Computed values

[revPBE] SnSi₄Ge₃C₂ (Imm2, #44) (remark: doubtful: it includes the strain energy of another functional's geometry): formation energy per atom = 0.34 eV per atom
[GGA-PBEsol] InGaAl₄P₆ (P3m1, #156): harmonic average of the effective mass of holes over crystal directions = 0.365 m0, Voigt–Reuss–Hill shear modulus = 43.86 GPa, aggregate Young's modulus Y (VRH) = 111.8 GPa, single-crystal elastic constant C11 = 149.2 GPa, single-crystal elastic constant C12 = 53.33 GPa, single-crystal elastic constant C13 = 44.27 GPa
[SevenNet-l3i5 (machine-learned potential)] ScIn2AlO6 (R3): single-crystal elastic constant C44 = 74.70 GPa, VRH Poisson's ratio = 0.299, longitudinal sound speed in the polycrystalline material = 6.858 km/s, polycrystalline shear wave velocity = 3.674 km/s, θD^el = 539.5 K
[r²SCAN] Nb, (111) surface plane, 3.8 Å film: vacuum work function = 3.79 eV; vs experiment: work function 4.36 eV (bcc, single crystal, (111) face)
[GGA-PBEsol] LiHg3 (P63/mmc), (0001) surface, 7.2 Å film: vacuum work function = 4.11 eV
[GGA-PBE] AuCuSn2 (R3): DOS near EF (about ±0.4 eV) = 0.363 states/eV per atom
[GGA-PBEsol] cubic RuTe₂, (001) surface plane, 6.4 Å film: surface energy γ = 1.00 J m⁻²
[mBJ] RbK₂TaO₈ (I-4, #82): average electron effective mass = 5.63 m0
[GGA-PBE] CoNiB (Ima2, #46), (010) surface plane, 4.9 Å film: DOS near EF (about ±0.2 eV) = 1.050 states/eV per atom, degree of spin polarisation around EF = -37.37 %, largest atomic spin magnetic moment = 1.268 μ_B
[GGA-PBE] LiMnO₂ (P2/c, #13), neutral Li-on-Mn antisite defect, 32-atom cell: average outward relaxation of the first-neighbor shell around the defect = 0.056 Å, maximum displacement of a host atom from its unrelaxed position = 0.331 Å
[GGA-PBEsol] InAlN2 (P3m1), (11-20) surface, 9.9 Å film: surface energy γ = 1.47 J m⁻²
[GGA-PBEsol] NiPt (R-3m, #166), (11-20) surface plane, 8.0 Å film: DOS near EF (about ±0.2 eV) = 1.651 states/eV per atom, degree of spin polarisation around EF = -58.49 %, largest atomic spin magnetic moment = 0.923 μ_B
[GGA-PBE] MoPb2 (P3112), Sn substituting for Pb, 1 in 18 (remark: doubtful: it includes the strain energy of another functional's geometry): substitution energy = -0.68 eV
[DFT-LDA] WMo2ReS8 (Pmm2), neutral Mo vacancy (site 1 of 2), 24-atom cell, from the pure elements (remark: doubtful: it includes the strain energy of another functional's geometry): defect formation enthalpy ΔHf = 6.57 eV
[rVV10] Cu₂HgSiSe₄ (I-4, #82), Ga incorporated on the Si sublattice, 1 in 4 (remark: doubtful: it includes the strain energy of another functional's geometry): substitution energy = -0.48 eV
[DFT-LDA] Bi₆Te₆SeS₂, atomically thin sheet: electron affinity χ = 4.90 eV
[GGA-PBEsol] YInSi₂O₇ (C2, #5): longitudinal sound speed in the polycrystalline material = 7.072 km/s, polycrystalline shear wave velocity = 3.615 km/s, θD^el = 520.0 K
[GGA-PBE] Ag, (111)-oriented film, about 10 Å thick, with Au for the outermost Ag: average nearest-neighbor distance = 2.916 Å, thickness between the outermost atoms = 7.151 Å, nearest-neighbor distance between a substituted site and the rest of the film = 2.937 Å
[HSE06@PBE] ReAg2Cl6 (R-3): magnetic moment per atom = 0.33 μB per atom
[GGA-PBE] AlCu₂InO₄ (P-3m1, #164), (11-20) surface plane, 4.7 Å film: valence band maximum below the vacuum level = 4.57 eV
[GGA-PBEsol] CoP (Pnma, #62), Cu incorporated on the Co sublattice, 1 in 16: substitution energy = 2.08 eV
[rev-vdW-DF2] 3R-WS₂: cell parameter a = 3.174 Å, lattice parameter c = 18.55 Å, mass density = 7.635 g cm⁻³, average nearest-neighbor distance = 2.417 Å, average spacing between adjacent layers = 6.182 Å; vs experiment: a = 3.162, c = 18.35 Å (3R), density 7.73 g/cm³ (3R)
[HSE] Si, (111) surface plane, 9.5 Å film, hydrogen-capped: calculated electronic band gap = 1.82 eV; vs experiment: bulk Si (diamond, Fd-3m): band gap 1.17 eV
[GGA-PBE] L21 Co₂FeAl, (110) surface plane, 8.0 Å film: DOS near EF (about ±0.2 eV) = 0.700 states/eV per atom, degree of spin polarisation around EF = -21.50 %, largest atomic spin magnetic moment = 2.719 μ_B
[GGA-PBE] Al₃GaNAs₃ (Cm, #8): mean nearest-neighbour distance of Ga = 2.105 Å, mean nearest-neighbour distance of Al = 1.946 Å
[GGA-PBE] Sr₂ZrSnO₆ (I4/m, #87), neutral Zr-on-Sr antisite defect, 30-atom cell: average outward relaxation of the first-neighbor shell around the defect = -0.193 Å, maximum displacement of a host atom from its unrelaxed position = 0.388 Å
[SevenNet-l3i5 (machine-learned potential)] Mg₃P₂ (P-3m1, #164), neutral interstitial O, 30-atom cell, Mg-rich: defect formation enthalpy ΔHf = -2.41 eV
[AM05] La₂Bi (I4/mmm, #139), (100) surface plane, 6.9 Å film: calculated electronic band gap = 0.00 eV
[GLLB-SC] SnPbGe₂Bi₄Te₁₀ (P1, #1) (remark: doubtful): average electron effective mass = 0.20 m0
[SevenNet-l3i5 (machine-learned potential)] Y₂TaNbO₈ (P2, #3), neutral vacant O site (site 3 of 4), 24-atom cell, from the pure elements: defect formation enthalpy ΔHf = 6.55 eV
[GGA-PBE] Pb₃CSe (P3m1, #156), atomically thin sheet, 2 layers: DOS near EF (about ±0.2 eV) = 0.412 states/eV per atom
[RPBE] InGaAl₂O₆ (R3, #146): average electron effective mass = 0.27 m0